Q: What does HSE06 give for a (11-20) slab of TiHf3As4 in P3m1 (7.4 Å film)?
A: The work function is 4.14 eV.

Q: What does TM give for a neutral missing Cd atom (VCd) in CdMg2TeO6 in R3 (40-atom cell)?
A: The theoretical widest DOS gap near the Fermi level EF is 2.131 eV and the theoretical energy separation between the highest filled and lowest empty states is 0.000 eV.

Task: estimate the r2SCAN result for Br substituting for P (6-fold site) in WP2 in C2/m (1 in 24).
Answer: DOS near EF (about ±0.4 eV) 0.348 states/eV per atom

Q: What does PBEsol+DMFT give for a neutral missing N atom (VN) in ZnRuMn2N in P4/mmm (40-atom cell)?
A: The max. long-lived d moment (PM state) is 3.282 μB and the maximum instantaneous local moment of a d shell is 3.507 μB.